First-principles data

We ran r2SCAN on an O atom (neighbours In at 2.04 Å (which has 5 O), In at 2.06 Å (4 O), In at 2.14 Å (4 O); 2.99 Å from the defect) at interstitial H (charge -1; as H on metal; nearest metals In at 1.7 Å, In at 3.0 Å, Ga at 3.2 Å, In at 3.3 Å and Zn at 3.6 Å) in low-density amorphous InGaZnO$_{4}$ (4.75 g/cm³) (remark: such values missed their lab check; a learned potential made the glass; usually not the lowest form at this charge) and found that its ¹⁷O quadrupolar coupling constant C_Q is 5.63 MHz and its electric field gradient asymmetry parameter is 0.25.
When an O atom (bonded to 1 In and 3 Zn; 2.82 Å from the defect) at interstitial H (charge +1; as a hydroxyl; nearest metals Zn at 2.3 Å, Zn at 2.3 Å, Zn at 2.5 Å, Zn at 2.5 Å and In at 2.6 Å) in amorphous In-Zn oxide (In:Zn = 1:3) is calculated with r2SCAN (remark: such values missed their lab check; a learned potential made the glass), the ¹⁷O quadrupolar coupling constant C_Q is -1.28 MHz and the electric field gradient asymmetry parameter is 0.88.
When an O atom (bonded to 2 In and 1 Ga at 1.87 to 2.22 Å) in non-crystalline In–Ga–Zn oxide with [In]:[Ga]:[Zn] = 10:1:1 (sample 1, generated by quenching, no defect introduced) is calculated with HSE06 on r2SCAN geometries (remark: such values missed their lab check; a learned potential made the glass), the ¹⁷O quadrupolar coupling constant C_Q is 6.88 MHz.
We ran r2SCAN on an O atom (bonded to 1 In, 2 Ga and 1 Zn at 1.95 to 2.16 Å) in non-crystalline In–Ga–Zn oxide with [In]:[Ga]:[Zn] = 1:2:1 (sample 3, generated by quenching, no defect introduced) (remark: such values missed their lab check; a learned potential made the glass) and found that its ¹⁷O quadrupolar coupling constant C_Q is 2.40 MHz and its electric field gradient asymmetry parameter is 0.39.
We ran LAK on r2SCAN geometries on an O atom (bonded to 1 In, 1 Ga and 1 Zn; 2.98 Å from the defect) at an O vacancy holding one H (charge +1; as H on metal; the missing O was bonded to 1 In, 1 Ga and 1 Zn; nearest metals Ga at 1.9 Å, Zn at 2.3 Å, In at 2.6 Å, Zn at 3.0 Å and In at 3.5 Å) in non-crystalline In–Ga–Zn oxide with [In]:[Ga]:[Zn] = 4:2:3 (remark: such values missed their lab check; a learned potential made the glass) and found that its ¹⁷O quadrupolar coupling constant C_Q is 3.91 MHz.